First-principles data

Compound	Case	Method	Remark	Result
the gas-phase reaction HfI4 + Si(OCH3)(OSiH3)3 → Hf(CH3O)I3 + SiI(OSiH3)3	second reactant: a molecular model of a methoxy group; surface modeled: silica	PBE0-D3(BJ)//ωB97X-D3(BJ)	not checked against measurements	ΔH_r(T = 298 K) 13.2 kJ mol⁻¹
gas-phase reaction Zn(N(CH3)2)(C2H5) → ZnH(N(CH3)2) + C2H4	-	CCSD(T)//PBE0-D3(BJ)	not checked against measurements	ΔH_r(T = 298 K) 105.6 kJ mol⁻¹
gas-phase reaction PI3 + H2O → PI2(OH) + HI	-	r²SCAN-D4//PBE0-D3(BJ)	not checked against measurements	298 K reaction enthalpy 0.4 kJ mol⁻¹
gas-phase reaction WO2Cl2 + CH3OH → WO2(CH3O)Cl + HCl	-	ωB97M-V//ωB97X-D3(BJ)	this method missed its lab check on transition metals' reaction enthalpies	ΔH_r(T = 298 K) -3.5 kJ mol⁻¹; reaction Gibbs energy Δ_rG at 100 °C and 1 bar -1.7 kJ mol⁻¹; reaction Gibbs energy Δ_rG at 200 °C and 1 bar -0.6 kJ mol⁻¹; reaction Gibbs energy Δ_rG at 300 °C and 1 bar 0.4 kJ mol⁻¹; reaction Gibbs energy Δ_rG at 400 °C and 1 bar 1.4 kJ mol⁻¹
gas-phase reaction IrH(PF3)4 → IrH(PF3)3 + PF3	-	ωB97M-V//PBE0-D3(BJ)	not checked against measurements	ΔH_r(T = 298 K) 168.7 kJ mol⁻¹
gas-phase reaction Rh(allyl)3 + NH3 → Rh(allyl)2(NH2) + propene	-	r²SCAN-D4//PBE0-D3(BJ)	not checked against measurements	298 K reaction enthalpy 75.0 kJ mol⁻¹
gas-phase protolysis CoCp(CO)2 + HCl → CoCl(CO)2 + CpH	-	r²SCAN-D4//ωB97X-D3(BJ)	the same calculation in ωB97M-V missed its lab check on transition metals' reaction enthalpies	ΔH_r(T = 298 K) 90.3 kJ mol⁻¹
gas-phase reaction CH3CH(CH3)NCCH2 → CH3CHCH2 + CH2CNH	-	r²SCAN-D4//PBE0-D3(BJ)	not checked against measurements	ΔH_r(T = 298 K) 86.4 kJ mol⁻¹
gas-phase reaction BH2Br → BBr + H2	-	RPBE//PBE0-D3(BJ)	not checked against measurements	ΔH_r(T = 298 K) 259.0 kJ mol⁻¹
abstraction reaction Ga(CH3)3 + H → Ga(CH2)(CH3)2 + H2 in the gas phase	-	PBE0-D3(BJ)//ωB97X-D3(BJ)	-	ΔH_r(T = 298 K) -11.9 kJ mol⁻¹
the gas-phase reaction Ru(C6H6)(chd) → Ru(chd) + C6H6	chd: 1,3-cyclohexadiene	ωB97M-V//PBE0-D3(BJ)	not checked against measurements; unsure, as CCSD(T) disagrees	ΔH_r(T = 298 K) 298.5 kJ mol⁻¹
gas-phase abstraction Ru(cymene)(tmm) + OH → Ru(cyclo[C(CH(CH3)2)CHCHC(CH2)CHCH])(tmm) + H2O	cymene: p-cymene, tmm: trimethylenemethane	r²SCAN-D4//ωB97X-D3(BJ)	the same calculation in ωB97M-V missed its lab check on transition metals' reaction enthalpies	ΔH_r(T = 298 K) -121.7 kJ mol⁻¹
the gas-phase ligand exchange Si(CH3)3(N(CH3)2) + SiH2Cl2 → SiCl(CH3)3 + SiH2ClN(CH3)2	-	r²SCAN-D4//ωB97X-D3(BJ)	not checked against measurements	ΔH_r(T = 298 K) -36.3 kJ mol⁻¹
the gas-phase ligand exchange MoBr4 + BH3 → MoHBr3 + BH2Br	-	PBE0-D3(BJ)//ωB97X-D3(BJ)	not checked against measurements	ΔH_r(T = 298 K) 28.3 kJ mol⁻¹
gas-phase reaction SbH2(OMe) → SbH3 + HCHO	-	r²SCAN-D4//PBE0-D3(BJ)	not checked against measurements	298 K reaction enthalpy 93.3 kJ mol⁻¹
the gas-phase reaction Pt(CH3)3Cp → Pt(CH3)Cp + C2H6	-	optB88-vdW//PBE0-D3(BJ)	not checked against measurements; a ground state's spin is unsure	ΔH_r(T = 298 K) 82.2 kJ mol⁻¹
the gas-phase reaction ZnMe(NHiPr) → ZnHMe + HN=CMe2	-	ωB97M(2)//PBE0-D3(BJ)	not checked against measurements	298 K reaction enthalpy 99.4 kJ mol⁻¹
gas-phase reaction P(NHtBu)3 → P(NH2)(NHtBu)2 + Me2C=CH2	-	PBE0-D3(BJ)	not checked against measurements	298 K reaction enthalpy 70.8 kJ mol⁻¹; entropy change of the reaction at 298 K and 1 bar 208 J/(mol K)
gas-phase reaction AlHCl2 → AlHCl + Cl	-	PBE0-D3(BJ)	not checked against measurements	ΔH_r(T = 298 K) 480.1 kJ mol⁻¹; Δ_rS(298 K, 1 bar) 135 J/(mol K)
gas-phase reaction InBr3 + H2S → InBr2(SH) + HBr	-	r²SCAN-D4//PBE0-D3(BJ)	not checked against measurements	298 K reaction enthalpy 36.2 kJ mol⁻¹
gas-phase reaction SeH(SMe) → Se + MeSH	-	PBE0-D3(BJ)	not checked against measurements	298 K reaction enthalpy 194.9 kJ mol⁻¹; entropy change of the reaction at 298 K and 1 bar 116 J/(mol K)
gas-phase reaction SeH(NMe2) → SeH2 + MeN=CH2	-	ωB97M-V//PBE0-D3(BJ)	not checked against measurements	298 K reaction enthalpy 20.7 kJ mol⁻¹; reaction Gibbs free energy at 298 K and 1 bar -27 kJ mol⁻¹; reaction Gibbs free energy at 500 K and 1 bar -59 kJ mol⁻¹; reaction Gibbs free energy at 700 K and 1 bar -91 kJ mol⁻¹
ligand-exchange pathway from ScBr3 + SiH2Cl2 to ScBr2Cl + SiH2BrCl in the gas phase	-	PBE0-D3(BJ)//ωB97X-D3(BJ)	not checked against measurements	ΔH_r(T = 298 K) 5.2 kJ mol⁻¹
gas-phase reaction AlH(CH3)I → Al(CH3)I + H	-	r²SCAN-D4//PBE0-D3(BJ)	not checked against measurements	ΔH_r(T = 298 K) 328.3 kJ mol⁻¹
gas-phase abstraction SiH(N(CH3)2)3 + H → Si(N(CH3)2)3 + H2	-	PW6B95-D3(BJ)//ωB97X-D3(BJ)	-	ΔH_r(T = 298 K) -44.1 kJ mol⁻¹
gas-phase reaction HF + Si(OH)(OSiH3)3 → H2O + SiF(OSiH3)3	second reactant: a molecular model of a lone silanol; surface modeled: silica	CCSD(T)//ωB97X-D3(BJ)	not checked against measurements	ΔH_r(T = 298 K) -38.6 kJ mol⁻¹
gas-phase reaction Zr(OMe)4 + H2O → Zr(OH)(OMe)3 + MeOH	-	ωB97M(2)//PBE0-D3(BJ)	not checked against measurements	298 K reaction enthalpy 10.3 kJ mol⁻¹
gas-phase reaction Pt(CH3)2(cod) → Pt(cyclo[CH2CH2CHCHCH2CHCHCH])(CH3) + CH4	cod: 1,5-cyclooctadiene	optB88-vdW//PBE0-D3(BJ)	not checked against measurements	ΔH_r(T = 298 K) 90.8 kJ mol⁻¹
gas-phase reaction CH3C(CH3)C(CH3)CH3 → CH3C(CH3)CCH3 + CH3	-	r²SCAN-D4//PBE0-D3(BJ)	not checked against measurements	ΔH_r(T = 298 K) 365.5 kJ mol⁻¹
gas-phase reaction Ru(cyclo[CHCHCHCHN])(EtCp) + SiH(NH2)3 → RuH(cyclo[CHCHCHCHN]) + Si(NH2)3(cyclo[C(CH2CH3)CHCHCHCH])	second reactant: a molecular model of a hydride on nitride; surface modeled: silicon nitride	ωB97M-V//ωB97X-D3(BJ)	not checked against measurements	ΔH_r(T = 298 K) 345.4 kJ mol⁻¹; reaction Gibbs energy Δ_rG at 100 °C and 1 bar 335.9 kJ mol⁻¹; reaction Gibbs energy Δ_rG at 200 °C and 1 bar 333.3 kJ mol⁻¹; reaction Gibbs energy Δ_rG at 300 °C and 1 bar 330.6 kJ mol⁻¹; reaction Gibbs energy Δ_rG at 400 °C and 1 bar 327.8 kJ mol⁻¹
the gas-phase addition MoOCl4 + H2 → MoH(OH)Cl4	-	ωB97M-V//ωB97X-D3(BJ)	not checked against measurements	ΔH_r(T = 298 K) 66.9 kJ mol⁻¹; reaction Gibbs energy Δ_rG at 100 °C and 1 bar 108.1 kJ mol⁻¹; reaction Gibbs energy Δ_rG at 200 °C and 1 bar 119.8 kJ mol⁻¹; reaction Gibbs energy Δ_rG at 300 °C and 1 bar 131.6 kJ mol⁻¹; reaction Gibbs energy Δ_rG at 400 °C and 1 bar 143.5 kJ mol⁻¹
insertion AlH(CH3)2(g) + SiF2(g) → Al(SiHF2)(CH3)2(g)	-	PW6B95-D3(BJ)//ωB97X-D3(BJ)	-	ΔH_r(T = 298 K) -119.0 kJ mol⁻¹